At the rev-vdW-DF2//r²SCAN+rVV10 level, the reaction O-H* + Mo(NtBu)2(NMe2)2 → O-Mo(NtBu)(NHtBu)(NMe2)2* (addition across a double bond) on α-cristobalite SiO2(101) terminated by 4.9 non-geminal single silanol groups per nm² (A = 1.63 nm² per surface cell) (remark: not checked against measurements) shows an activation barrier (from the adsorbed state) of 0.36 eV, a transition-state energy (relative to the separated reactants) of -0.69 eV, a reverse barrier of 0.51 eV and an overall barrier (largest rise from any state to a later one) of 0.36 eV. According to DLPNO-CCSD(T)/CBS//B3LYP-D4 plus ωB97M-V/SMD solvation, Si–Cl bond scission by HF2⁻(aq) in the SiH(SiH3)2–Cl cluster representing a halogen-etched Si surface (3 added explicit waters, c(etchant) = 1 mol/L, along the associative path) (remark: this method missed its lab check; no saddle was found, so a constrained structure stands in for it) has a Gibbs energy of the first transition state relative to the separated reactants (Si-F forms and H transfer, 25 °C) of 31.9 kJ/mol and a Gibbs energy of the second transition state relative to the separated reactants (Si-Cl breaks, 25 °C) of 30.9 kJ/mol. According to r²SCAN+rVV10//rev-vdW-DF2, OH on Cp-precovered Mo(110) (2.3 Cp/nm²) (in-plane cell area 1.75 nm²) (remark: the same calculation in rev-vdW-DF2 missed its lab check on clean surfaces; the clean surface's cell may differ in width) has a change in adsorption energy from the clean surface (positive if weaker) of 0.18 eV. According to DFT (r2SCAN), an O atom (bonded to 2 In and 2 Zn; 3.40 Å from the defect) at an O vacancy (charge 0; the missing O was bonded to 1 In and 3 Zn; nearest metals Zn at 1.4 Å, Zn at 1.8 Å, In at 2.0 Å, Zn at 2.5 Å and Zn at 3.1 Å) in amorphous indium zinc oxide with an atomic In:Zn ratio of 1:3 (remark: not checked against measurements; a learned potential made the glass; the structure isn't a minimum in HSE06; with the core hole its sign may differ) has an initial-state O 1s binding-energy shift (relative to its element's mean in the defect-free film) of 0.13 eV and an initial-state O 1s binding-energy shift (relative to the same atom without the defect) of -0.03 eV. At the PBE0-D3(BJ) level, gaseous InBr3(PH3) shows a dipole moment of 5.45 D, a HOMO energy of -8.13 eV, a computed HOMO-LUMO gap of 5.99 eV, a zero-point energy of 75.4 kJ/mol, a standard entropy at 298 K of 443 J/(mol K) and a harmonic wavenumber of the strongest infrared band of 962 cm-1. According to DFT (PBEsol), Pt2Si3 [P6_3/mmc, no. 194] (r2SCAN-relaxed structure) has a ballistic conductance per area (across the (0001) plane) of 0.493 ×10¹⁵ S/m², a ballistic conductance per area (across the (10-10) plane) of 0.624 ×10¹⁵ S/m², a ballistic conductance per area (across the (11-20) plane) of 0.623 ×10¹⁵ S/m² and a ballistic conductance per area (across the (10-11) plane) of 0.613 ×10¹⁵ S/m². According to scalar-relativistic LDA, an isolated neutral Rh–Bi atom pair (lowest electronic state obtained, classical binary collision, repulsive part of the potential only, energy in the centre-of-mass frame) (remark: not checked against measurements) has a momentum-transfer cross section (at 100 eV) of 5.68 Å², a momentum-transfer cross section (at 300 eV) of 3.76 Å², a momentum-transfer cross section (at 1000 eV) of 2.17 Å² and a momentum-transfer cross section (at 3000 eV) of 1.22 Å². According to r²SCAN with HSE06 band edges, the Fe interstitial in wurtzite aluminum nitride [P6_3mc, no. 186] (remark: a lower state may be missing; a charge may not be stable) has a lowest stable charge of -1 e. At the RPBE on r²SCAN geometries level, a Si dopant on a Ti site in Ti2AlN [P6_3/mmc, no. 194] (remark: not checked against measurements) shows a solution energy (against bulk Si and bulk Ti) of 3.62 eV. According to DFT (r2SCAN), fluorine interstitial defect in a-In-Ga-O, In/Ga = 1/5 (fluoride site at q = -1, bond lengths F–Ga 1.95 Å and F–In 2.30 Å, EF at the CBM, referenced to ½F2) (remark: a learned potential made the glass; not checked against measurements; one site in one model) has a formation energy (charge -1) of -3.42 eV. At the optB88-vdW//r²SCAN+rVV10 level, phenol adsorbed on bare W(110) slab (A = 1.13 nm² per cell) (remark: not checked against measurements) shows a molecular adsorption energy (negative if bound) of -2.39 eV. According to r²SCAN+rVV10, tBuNH2 adsorbed on bare Co(0001) (molecular adsorbate, areal density 1.19 nm⁻²) has a net Bader charge on the adsorbate of 0.06 e, a work function change on adsorption of -1.46 eV and a magnitude of the adsorbate's Hirshfeld spin moment of 0.05 μB. At the scalar-relativistic r²SCAN level, an isolated neutral In–Re atom pair (unrestricted formalism, lowest electronic state obtained) shows an expectation value of S² (0.9 Å apart) of 2.01, an expectation value of S² (1 Å apart) of 2.01, an expectation value of S² (1.1 Å apart) of 2.01, an expectation value of S² (1.2 Å apart) of 2.01, an expectation value of S² (1.3 Å apart) of 0.00 and an expectation value of S² (1.4 Å apart) of 2.07. At the r²SCAN+rVV10 level, EtSH adsorbed on a free monolayer of MoS2, with one top S in 16 missing (molecular adsorbate, areal density 0.72 nm⁻²) shows a deformation energy of the surface of 0.36 eV, a deformation energy of the adsorbate of 0.26 eV, an interaction energy of the deformed adsorbate and surface of -1.14 eV and a nonlocal dispersion term of the adsorption energy of -0.45 eV. According to scalar-relativistic r²SCAN, an isolated neutral Kr–Sr atom pair (Sr → Kr (at rest), vs. E_lab, classical scattering on the repulsive part of V(r), lowest state found) (remark: not checked against measurements) has a nuclear stopping cross section (at 205 eV) of 540 eV Å², a nuclear stopping cross section (at 614 eV) of 938 eV Å², a nuclear stopping cross section (at 2046 eV) of 1580 eV Å² and a nuclear stopping cross section (at 6137 eV) of 2490 eV Å². According to DFT (r2SCAN), an O atom (of a hydroxyl; neighbours Ga at 1.86 Å (which has 4 O), Zn at 2.04 Å (4 O), Zn at 2.48 Å (5 O); H at 0.985 Å; 0.99 Å from the defect) at interstitial H (charge +1; as a hydroxyl; nearest metals Zn at 2.3 Å, Ga at 2.5 Å, Zn at 2.6 Å, Ga at 2.7 Å and Zn at 3.4 Å) in amorphous-phase InGaZnO4 (remark: such values missed their lab check; a learned potential made the glass; the sign means little, as η is near 1) has a quadrupole coupling C_Q of ¹⁷O of 5.48 MHz and a field-gradient asymmetry η of 0.98.